DFT results

## Ge<sub>2</sub>SSe (Pm)
rVV10 results
formation enthalpy: -0.34 eV per atom

## In<sub>2</sub>Si<sub>2</sub>O<sub>7</sub> (C2/m)
LDA results
formation enthalpy: -2.55 eV per atom

## YSc<sub>4</sub>GaN<sub>6</sub> (P4mm)
PBEsol results
formation enthalpy: -1.66 eV per atom

## Cr<sub>2</sub>Fe<sub>3</sub>O<sub>8</sub> (Cmce)
PBE+U results
formation enthalpy: -1.73 eV per atom